First-principles data

[PBE0-D3(BJ)//ωB97X-D3(BJ)] gaseous MnCp(CO)(OH2), name: aqua(carbonyl)(cyclopentadienyl)manganese (remark: a ground state's spin is unsure): electronic energy of the triplet relative to the quintet = 0.15 eV